Simulation summary

Cs2PdCl4 (space group P4/mmm), Rb-for-Cs substitution, x_Rb = 25% / TASK / calculated E_LUMO − E_HOMO 2.204 eV
MgCdHg2Se4 (space group I-42m), Tl-for-Cd substitution, substitution level 1/4 / TM / calculated E_LUMO − E_HOMO 0.000 eV
CrPS3Te, Mn-for-Cr substitution in a sheet, substitution level 1/6 / DFT-PBEsol / calculated E_LUMO − E_HOMO 0.000 eV
Ba6Ni5O15 (space group R32), Al-for-Ni substitution (site 3 of 3), substitution level 1/5 / DFT-HSE06 / calculated E_LUMO − E_HOMO 2.044 eV / net spin magnetic moment per cell 3 μB / largest atomic spin magnetic moment 1.923 μB
RuAl2 (space group I4/mmm), Pd substituting for Al, 25% Pd / revM06 / calculated E_LUMO − E_HOMO 0.000 eV
PbSn5Se6 (space group C2/m), neutral F interstitial, 36-atom cell / DFT-HSE06 / calculated E_LUMO − E_HOMO 0.000 eV
ScBi2S4Br (space group C2/m), Te-for-Br substitution, substitution level 1/6 / DFT-r2SCAN / calculated E_LUMO − E_HOMO 0.680 eV
SC16 GaAs (space group Pa-3), Fe-for-Ga substitution, substitution level 1/16 / DFT-HSE06 / calculated E_LUMO − E_HOMO 0.149 eV / net spin magnetic moment per cell 5 μB / largest atomic spin magnetic moment 3.676 μB
In3Ga2As3Sb2 (space group F222), Ge-for-Ga substitution, substitution level 1/6 / DFT (LDA) / calculated E_LUMO − E_HOMO 0.000 eV
Hf3S4Se2 (space group P31m), neutral S vacancy (site 1 of 2), 27-atom cell / HSE06+D3(BJ) / calculated E_LUMO − E_HOMO 0.000 eV
WMoS2Se2 (space group P3m1), Sb-for-Se substitution (next to 3 W), x_Sb = 25% / DFT (LDA) / calculated E_LUMO − E_HOMO 0.000 eV
InAl3P2Sb2 (space group P3m1), neutral antisite In on the P sublattice (next to 3 Al and 1 In), 32 atoms per supercell / DFT-PBEsol / calculated E_LUMO − E_HOMO 0.000 eV
Cu2HgSnSSe3 (space group Cm), Bi-for-Se substitution (site 1 of 2), substitution level 1/12 / DFT-HSE06 / calculated E_LUMO − E_HOMO 0.000 eV
chalcopyrite CdSnAs2, Cu-for-Sn substitution, substitution level 1/8 / DFT-PBEsol / calculated E_LUMO − E_HOMO 0.000 eV
In4Ga2Te3Se3 (space group P3m1), Bi-for-Te substitution (site 3 of 3), substitution level 1/9 / rVV10 / calculated E_LUMO − E_HOMO 0.000 eV
Ga9NAs8 (space group P31m), neutral As-site vacancy (site 1 of 3), 36 atoms per supercell / DFT-HSE06 (remark: doubtful: a missing or small moment may come from starting with too little spin, or none) / calculated E_LUMO − E_HOMO 0.000 eV
In4Ga3As6Sb (space group Cm), Sn-for-As substitution (site 2 of 6), substitution level 1/18 / DFT-HSE06 / calculated E_LUMO − E_HOMO 0.000 eV
In4BiTe2 (space group I41/amd), S-for-Te substitution, substitution level 1/8 / OFR2 / calculated E_LUMO − E_HOMO 0.000 eV
Sn3Ge13 (space group Cm), Tl-for-Sn substitution (site 3 of 3), substitution level 1/6 / DFT-HSE06 / calculated E_LUMO − E_HOMO 0.000 eV
TaFe2Al (space group P4/mmm), neutral Al-site vacancy, 32 atoms per supercell / DFT-HSE06 / calculated E_LUMO − E_HOMO 0.000 eV
W3MoS5Te3 (space group Pm), Cl-for-S substitution (site 4 of 5), substitution level 1/10 / HSE06+D3(BJ) / calculated E_LUMO − E_HOMO 0.000 eV
Sn2Ge2S3Se5 (space group P3m1), In-for-Sn substitution (next to 6 Se), substitution level 1/6 / rVV10 (remark: doubtful: it relaxed to a cell whose proportions differ from the given one's by over 8%) / calculated E_LUMO − E_HOMO 0.000 eV
SrNb2V2O11 (space group Cm), Zr-for-vanadium substitution (site 1 of 2), substitution level 1/4 / DD-PBE0 / calculated E_LUMO − E_HOMO 2.338 eV / net spin magnetic moment per cell 1 μB / largest atomic spin magnetic moment 0.444 μB
In3AlN4 (space group P3m1), Pb-for-In substitution (site 1 of 6), substitution level 1/18 / DFT-PBEsol / calculated E_LUMO − E_HOMO 0.000 eV
Ga7AlP4As4 (space group R3m), neutral As vacancy (site 3 of 4), 48-atom cell / DFT-HSE06 / calculated E_LUMO − E_HOMO 0.000 eV / largest atomic spin magnetic moment 0.123 μB
Sn2Sb2STe4 (space group P-3m1), Pb-for-Sb substitution, substitution level 1/8 / DFT (LDA) / calculated E_LUMO − E_HOMO 0.000 eV
Ga2Al4As3Sb3 (space group Pm), neutral As-site vacancy (site 2 of 3), 24 atoms per supercell / r2SCANh / calculated E_LUMO − E_HOMO 0.000 eV
InGaF6 (space group P-31c), neutral In vacancy, 48-atom cell / DD-r2SCANH / calculated E_LUMO − E_HOMO 6.081 eV / net spin magnetic moment per cell 3 μB / largest atomic spin magnetic moment 0.507 μB
ZrPdSi (space group Pnma), In-for-Pd substitution, substitution level 1/8 / rev-vdW-DF2 / calculated E_LUMO − E_HOMO 0.000 eV
LiZn2GaO4 (space group I-42m), neutral antisite Li on the Zn sublattice, 32 atoms per supercell / DD-r2SCANH / calculated E_LUMO − E_HOMO 0.000 eV / net spin magnetic moment per cell 1 μB / largest atomic spin magnetic moment 0.218 μB
In2GaAl5N8 (space group Cm), neutral N-site vacancy (site 8 of 8), 32 atoms per supercell / DFT-HSE06 / calculated E_LUMO − E_HOMO 0.000 eV
NbSi7N8O4 (space group P1), far pair / HISS / calculated E_LUMO − E_HOMO 2.773 eV / net spin magnetic moment per cell 2 μB / largest atomic spin magnetic moment 0.504 μB